Calculated properties

We ran r2SCAN+rVV10 on Zn2Ni(BF4)2F6 [R-3] and found that its ΔE_f is -2.58 eV per atom.
We ran r²SCAN on zirconia [P21/m] and found that its ΔE_f is -3.68 eV per atom. Experiment gives ZrO2 (phase not stated) a formation enthalpy of -1095 kJ/mol (298 K).
We ran HSE06+D3 on lithium indium telluride [I-42d] and found that its ΔE_f is -0.71 eV per atom.
We ran r²SCAN on Ruddlesden–Popper TiLaLiO4 and found that its ΔE_f is -3.31 eV per atom.
We ran r²SCAN on EuCu11SiO16P3 [Cm] and found that its ΔE_f is -1.45 eV per atom.
When WTiO4 [I41md] is calculated with r²SCAN, the ΔE_f is -2.64 eV per atom.
We ran r²SCAN on NbHf3RbN5 [R3m] and found that its ΔE_f is -1.48 eV per atom.
When Ca2CuP2O8 [C2/m] is calculated with r2SCAN+U+rVV10, the ΔE_f is -2.73 eV per atom.